First-principles data

formula  system  method  remark  result
step SiF* + H* → HF* + Si* on the (111) facet of Mo  -  RPBE//rev-vdW-DF2  not checked against measurements  reaction energy (each species adsorbed separately) 1.03 eV
the reaction TiNI2* → TiNI* + I* on N/Ti-terminated TiN(100)  -  RPBE//rev-vdW-DF2  this method puts whole depositions too far uphill  reaction energy (each species adsorbed separately) 0.82 eV
surface dissociation step CH3O* + * → HCHO* + H* on Al/Co-terminated CoAl(110)  -  RPBE//rev-vdW-DF2  not checked against measurements  reaction energy (each species adsorbed separately) -0.02 eV
amorphous ZrO2 network  reaction Zr-O + NH3 → Zr-NH2 + H-O of one molecule with one Zr-O bond, single typical site: bond length 2.04 Å, Zr under attack with 6 O neighbors, departing O with 3 Zr neighbors and angles to the bond of 106° and 142°  PBE0-D3(BJ) on r2SCAN+rVV10 geometries  the same calculation in r2SCAN+rVV10 missed its lab check on reaction energies; a learned potential made the glass; other bonds change too; the search is unsure in glasses with a metal; the molecule splits at another bond first; the attacked bond doesn't fully break  reaction energy (from the free gas and the empty glass, negative if favourable) 1.69 eV
a-Al2O3 with an OH site density of 7.2 sites/nm²  reaction Hacac → acac* + H* (by O-H scission; Hacac = acetylacetone (enol)), 1.11 nm² supercell  HSE06-D3(BJ)//r2SCAN+rVV10  not checked against measurements; one patch of a glass that a learned potential made; the slab has a lower form  reaction energy (from the separated reactants to the adsorbed products, with the surface annealed) -1.09 eV
scission of surface-bound CHCHO into surface-bound HCO and CH on Ru(10-11)  -  optB88-vdW//rev-vdW-DF2  not checked against measurements  reaction energy (each species adsorbed separately) -0.78 eV
amorphous HfO2 slab terminated by 6.7 F per nm²  reaction F* + aniline → NHPh* + HF, 1.19 nm² supercell  optB88-vdW//r2SCAN+rVV10  not checked against measurements; one patch of a glass that a learned potential made; the slab has a lower form  reaction energy (from the separated reactants to the adsorbed products) -0.03 eV; reaction energy (from the separated reactants to the separated products) 1.08 eV; desorption energy of the gaseous product 1.10 eV
the reaction NiCl2* + Si* → NiCl* + SiCl* on Ni-terminated δ-Ni2Si(100) (axes b < a < c)  -  r2SCAN+rVV10//rev-vdW-DF2  this method puts whole depositions too far uphill; the surface itself rearranges  reaction energy (each species adsorbed separately) 0.01 eV
Si(100)-(2×1), with one H on each dimer atom  reaction Si-H* + TiI4 → Si-TiI3* + HI, 1.18 nm² cell  r2SCAN+rVV10  not checked against measurements  reaction energy (from the separated reactants to the adsorbed products) 0.82 eV; reaction energy (from the separated reactants to the separated products) 1.08 eV; desorption energy of the gaseous product 0.26 eV
a-SiO2 with an OH site density of 4.1 sites/nm²  reaction O-H* + HfCl4 → O-HfCl3* + HCl at a full inhibitor layer of butylphosphonic acid (bound by BuPO3H2 + OH* → PC4H10O3* + H2O; 3.4 per nm²), 1.45 nm² supercell  ωB97M-V//r2SCAN+rVV10  not checked against measurements; one patch of a glass that a learned potential made; the separated products may be too high; the slab has a lower form  reaction energy (from the separated reactants to the separated products) -0.43 eV
bare W(110)  reaction MeSO3H → CH3O3S* + H* (by C-H scission; MeSO3H = methanesulfonic acid), 1.13 nm² cell  RPBE//r2SCAN+rVV10  not checked against measurements  reaction energy (from the separated reactants to the adsorbed products, with the surface annealed) -0.60 eV
the reaction SiFI3* → SiFI2* + I* on Si-terminated tetragonal WSi2(112)  -  r2SCAN+rVV10//rev-vdW-DF2  not checked against measurements; the surface itself rearranges  reaction energy (each species adsorbed separately) -1.87 eV
decomposition of adsorbed CH2NC to adsorbed CH2 and adsorbed CN on Al/Rh-terminated RhAl(110)  -  rev-vdW-DF2  not checked against measurements  reaction energy (each species adsorbed separately) -0.06 eV
SiH2* ⟶ SiH* + H* at the Si-terminated (011) facet of RhSi (MnP structure type, lattice constants b < a < c)  -  RPBE//rev-vdW-DF2  not checked against measurements  reaction energy (each species adsorbed separately) -0.13 eV
amorphous Si3N4 with 4.3 NH2 and 4.3 NH per nm²  reaction N-H* + Ru(EtCp)(dmpd) → N-Ru(EtCp)* + Hdmpd (Ru(EtCp)(dmpd) = (2,4-dimethylpentadienyl)(ethylcyclopentadienyl)ruthenium), 1.16 nm² cell  rev-vdW-DF2//r2SCAN+rVV10  not checked against measurements; its edge-sharing tetrahedra may be unusually reactive; one patch of a glass that a learned potential made; the slab has a lower form  reaction energy (from the separated reactants to the adsorbed products) -0.15 eV; reaction energy (from the separated reactants to the separated products) 1.61 eV; desorption energy of the gaseous product 1.75 eV
H loss from SiH3* to give SiH2* and H* on the Si-terminated (210) facet of TiSi (axis convention b < c < a)  -  optB88-vdW//rev-vdW-DF2  not checked against measurements  reaction energy (each species adsorbed separately) 0.09 eV